Computed values

With HSE06 ΔSCF on r²SCAN geometries, we obtain for an In atom (with a share of the trapped electrons; neighbours O at 2.01, 2.19 and 2.31 Å; nearest metal In at 2.72 Å; 2.7 Å from the defect) at interstitial H (charge -1; as a hydroxyl; nearest metals Zn at 2.6 Å, Zn at 2.6 Å, In at 2.7 Å, Ga at 2.8 Å and Ga at 3.1 Å) in low-density a-InGaZnO₄ (ρ = 4.75 g/cm³) (remark: not checked against measurements; a learned potential made the glass; metals trap two of the electrons, and in HSE06 such forms are almost never as stable as charge +1; without the cell's charged background, about 0.2 eV higher per unit of positive charge) a XPS chemical shift ΔE_b of the In 3d level relative to its mean in the defect-free film of -0.04 eV.